| Formula | Theory | Remark | ΔE_rxn (species adsorbed separately) [eV] |
|---|---|---|---|
| cyclo[C(O)CCH₂CHCHCHCHCH](ads) + O(ads) → cyclo[C(O)CCH₂CHCHCCHCH](ads) + OH(ads) on Rh(100) | optB88-vdW//rev-vdW-DF2 | not checked against measurements | -0.23 |